Calculated properties

We ran r2SCAN+rVV10 on a Cl atom (bonded to Hf; Cl-Hf 2.40 Å; one of 2 alike) of intact adsorbed HfCl4 on a-SiO$_{2}$ (4.1 Si-CH$_{3}$/nm²) (adsorbed at an areal density of 0.69/nm²) (remark: one small patch, and a learned potential made the glass; at best metastable, as a reacted form is lower) and found that its height z (z = 0 at the top heavy atom of the adsorbate-free surface) is 0.1 Å.
We ran binary-encounter-Bethe (BEB) theory on Hartree-Fock orbitals with an ωB97M-V threshold on gaseous TiCl4(NCMe) (name: (acetonitrile)tetrachlorotitanium) (remark: not checked against measurements; Hartree-Fock's electronic state may differ from DFT's) and found that its electron collisional ionisation rate coefficient in a Maxwellian plasma with kT_e = 2 eV is 3.6e-16 m³/s, its electron collisional ionisation rate coefficient in a Maxwellian plasma with kT_e = 3 eV is 3.5e-15 m³/s, its electron collisional ionisation rate coefficient in a Maxwellian plasma with kT_e = 5 eV is 2.6e-14 m³/s and its electron collisional ionisation rate coefficient in a Maxwellian plasma with kT_e = 10 eV is 1.4e-13 m³/s.
When MoCl5 adsorbed on a full inhibitor layer of (dimethylamino)trimethylsilane (bound by SiMe3(NMe2) → SiC3H9* + C2H6N*; 1.3 per nm²) on bare TiSi$_{2}$ (C54) (001) (in-plane cell area 1.57 nm²) is calculated with transition-state theory on r2SCAN+rVV10 (remark: not checked against measurements; the slab has a lower form; with estimated vibrations), the Arrhenius E$_{des}$ for intact molecular desorption at 400 °C is 6.74 eV, the log10 of the prefactor of molecular desorption in s⁻¹ at 400 °C is 19.4, the log10 k$_{des}$ (k$_{des}$ in s⁻¹) for desorption of the intact molecule at 250 °C is -45.6, the log10 k$_{des}$ (k$_{des}$ in s⁻¹) for desorption of the intact molecule at 400 °C is -31.1 and the log10 k$_{des}$ (k$_{des}$ in s⁻¹) for desorption of the intact molecule at 550 °C is -21.9.
We ran HSE on a pair made of a monovacancy and substitutional B (VSi–BSi) in c-silicon (charge -1, spin 1, about C3v symmetry, nucleus: Si with 4 Si at 2.36 to 2.37 Å, 3.97 Å from the atom with the most spin, mean of 3 alike) (remark: the isotropic part lacks core polarization) and found that its isotropic ²⁹Si hyperfine parameter A$_{iso}$ is -10.6 MHz and its axial component b of the ²⁹Si hyperfine tensor (A∥ = a + 2b) is -1.63 MHz.
When one ruthenium atom incorporated on the cobalt sublattice of CoSi$_{2}$ at 1.9 Å below the Co/Si-terminated (110) face is calculated with rev-vdW-DF2 (remark: this method missed its lab check on pure metals; metastable, as the impurity lies lower away from the site), the E$_{f}$(Ru_Co) vs. solid Ru and FM bulk Co is 0.83 eV and the E$_{seg}$ (vs. equivalent site 3.8 Å deep, negative when this site is preferred) is -0.03 eV.
We ran HSE on lanthanum iridium germanide (LaIr$_{3}$Ge$_{2}$) [#191] (relaxed using the r2SCAN functional) and found that its Fermi velocity averaged over the Fermi surface is 10.2 ×10⁵ m/s.
When AlH3Cl adsorbed on Al/Ni-terminated NiAl(110) is calculated with rev-vdW-DF2, the net Bader charge of the adsorbate is -0.33 e, the adsorption-induced work function change at a coverage of one adsorbate per 0.94 nm² is 0.40 eV and the maximum harmonic vibrational wavenumber of the adsorbate is 1680 1/cm.
We ran LAK + Boltzmann transport on Ta adatom on bcc Mo(211), one per surface cell (A = 146 Å² per surface cell) (remark: the same calculation in r2SCAN missed its lab check) and found that its diffusivity of surface scattering, 1 - p (0 if perfectly specular) is 0.614, its excess resistivity × film thickness per surface, thick-film limit, mean over current directions is 7.28 μΩ cm nm, its (ρ$_{film}$ − ρ$_{0}$)·t/2 for a thick film with two identical surfaces, j ∥ [1-1-1] is 6.74 μΩ cm nm, its (ρ$_{film}$ − ρ$_{0}$)·t/2 for a thick film with two identical surfaces, j ∥ [01-1] is 7.83 μΩ cm nm, its diffuse electron scattering cross section per defect is 36.5 Å² and its resistivity-thickness product increment from surface defects, per unit areal density (1 nm⁻²), referenced to the clean surface is 4.33 μΩ cm nm.
When a Ga atom (bonded to 4 O; 3.18 Å from the defect) at an O vacancy (charge +2; the missing O was bonded to 1 In, 1 Ga and 1 Zn; nearest metals Zn at 2.2 Å, Ga at 2.5 Å, In at 2.7 Å, Ga at 3.2 Å and In at 3.4 Å) in a-InGaZnO$_{4}$ model prepared by cooling at 3 K/ps is calculated with r²SCAN (remark: such values missed their lab check; a learned potential made the glass), the gallium-71 quadrupolar coupling C_Q is 18.5 MHz and the electric field gradient asymmetry parameter is 0.43.
We ran r²SCAN on a Ga atom (bonded to 5 O; 2.56 Å from the defect) at interstitial H (charge -1; as a hydroxyl; nearest metals Ga at 2.6 Å, In at 2.7 Å, In at 2.8 Å, In at 2.9 Å and Zn at 2.9 Å) in a-In–Ga–Zn–O with cation ratio In:Ga:Zn = 1:4:1 (remark: such values missed their lab check; a learned potential made the glass; metals trap two of the electrons, and in HSE06 such forms are almost never as stable as charge +1; includes a lasting rearrangement of the glass) and found that its gallium-71 quadrupolar coupling C_Q is -8.1 MHz and its electric field gradient asymmetry parameter is 0.48.
We ran r2SCAN+rVV10 on polar orthorhombic (Pca21) ZrO2 with Ca on 3.12% of the cation sites and compensating vacancies on 1.56% of the O sites ((111) film at +3% biaxial strain, one quasi-random Zr31CaO63 cell, single domain, axis 1 the long one and 3 along the polarization as counted from fluorite) (remark: not checked against measurements) and found that its clamped-film piezoelectric coefficient d$_{33}$,f along the film normal is 5.53 pm/V.
We ran r2SCAN+rVV10 on the initially bare NiSi(010) surface (Pnma, shortest axis b) at an adsorbed H coverage of 10.6 nm⁻² (1.13 nm² slab cell) (remark: a rebuilt layer, which a real surface needn't reach; from a provisional projection; the starting surface has a lower form) and found that its mean ICOHP per H-Si bond, added H with 1 Si neighbors is -5.95 eV and its mean H-Si bond order (ICOBI) for added H bonded to 1 Si is 0.85.
When a Zn vacancy with added H near the interface of amorphous HfO2 on amorphous InGaZn4O7 (2.2 Å into the amorphous InGaZn4O7 from interface 1) is calculated with HSE (remark: one site in one model; the passivant doesn't stay bonded at the defect; the defect moves or rebonds away from this site; includes a wider rearrangement of the stack; its depth differs with its charge; this method missed its lab check), the Fermi level above the amorphous InGaZn$_{4}$O$_{7}$ VBM at which charge states +2 and -1 have equal formation energy is 1.32 eV.
When the intermediate in the aqueous cleavage of the Si-C bond of Si(OH)3-CH2OH (a cluster model of a low-k film, as made or after a plasma) by water (3 further explicit waters, in pure water, associative path; at this point: adduct) is calculated with B3LYP-D4/C-PCM, the Si–C_LG distance (LG: leaving group) is 1.908 Å.
When Zr on Al's site in α-Al2O3 [R-3c] (charge 0, spin 1/2, about C1 symmetry, nucleus: Al with 6 O at 1.84 to 2.01 Å, 3.5 Å from the atom with the most spin) is calculated with PBEsol on HSE06 geometries (remark: the isotropic part lacks core polarization), the isotropic component of the aluminum-27 hyperfine interaction is 28.9 MHz and the ²⁷Al dipolar hyperfine coupling b (A$_{∥}$ = a$_{iso}$ + 2b) is 1.52 MHz.
When SiH2I2 adsorbed on bare Ir(111) (coverage 0.98 per nm², reacted: split into SiH (on Ir), H (on Ir) and 2 × I (on Ir), 1 Si-H and 2 I-Si bonds opened) is calculated with vdW-DF2 (remark: the same calculation in r2SCAN+rVV10 missed its lab check; other products may be lower), the reactive adsorption energy from the gas (negative if exothermic) is -2.99 eV.
When the reaction Ru(C2H5)(Cp)* → Ru(C2H5)* + (Cp)* on Ru(10-11) is calculated with RPBE//rev-vdW-DF2 (remark: this method puts whole depositions too far uphill), the energy of reaction with all species adsorbed separately is -0.95 eV.
We ran LAK on r2SCAN geometries on an O atom (bonded to 2 In and 2 Ga; 3.34 Å from the defect) at an O vacancy (charge 0; the missing O was bonded to 3 In and 1 Ga; nearest metals Ga at 1.8 Å, In at 1.8 Å, In at 2.2 Å, In at 2.5 Å and Ga at 3.3 Å) in amorphous indium gallium oxide with an atomic In:Ga ratio of 1:1 (remark: such values missed their lab check; a learned potential made the glass) and found that its ¹⁷O quadrupolar coupling constant C_Q is 2.70 MHz.
We ran scalar-relativistic LDA on a single gas-phase pair of neutral Ti and Ta atoms (unrestricted formalism, lowest electronic state obtained) (remark: unlike r2SCAN's) and found that its net number of unpaired electrons at 1.6 Å is 3.
When SiH3F adsorbed on W(110) is calculated with optB88-vdW//rev-vdW-DF2 (remark: the same calculation in rev-vdW-DF2 missed its lab check on binding energies), the harmonic Gibbs free energy of adsorption at 10 Pa and 200 °C is -1.29 eV, the harmonic Gibbs free energy of adsorption at 10 Pa and 300 °C is -1.04 eV and the harmonic Gibbs free energy of adsorption at 10 Pa and 400 °C is -0.79 eV.
We ran ωB97M-V//ωB97X-D3(BJ) on the gas-phase dissociation GaMe2(SH) → GaMe2 + SH (remark: not checked against measurements) and found that its BDE at 0 K is 3.81 eV.
We ran rev-vdW-DF2 on the band of the symmetric Si-H stretch of SiH3 bonded to Si (2 modes per cell) at the reacting site after the step Si2H6(g) → SiH3* + SiH3* (at the two atoms of one dimer (bare Si and bare Si)) on (001)-oriented Si$_{0.5}$Ge$_{0.5}$ (2×1 surface, H-capped apart from the active site) (2.5 nm² per periodic cell) (remark: the product may have lower forms) and found that its average interatomic distance in the bonds that stretch is 1.498 Å.
When RuCp2 adsorbed on fluorinated monoclinic HfO2(-111), with 18.3 F per nm² (undissociated, 0.76 molecules/nm²) is calculated with RPA@PBEsol//r2SCAN+rVV10 (remark: not checked against measurements; the surface is metastable, as it has a lower form), the adsorption energy E$_{ads}$ (negative = exothermic) is -0.48 eV.
We ran GGA-PBEsol on the band of the scissor of CH2 bonded to C and N (mixed with the umbrella of CH3 bonded to N; the lower in wavenumber of 2 such; one mode per cell) at the reacting site after the step Hf(NEtMe)4 → Hf(NEtMe)3* + NEtMe* on β-Si$_{3}$N$_{4}$(0001) with no adsorbed species (1.5 nm² per periodic cell) (remark: not checked against measurements; the product may have lower forms; rough, from few k-points) and found that its infrared band strength per cell, summed over the two in-plane axes is 0.7 km/mol.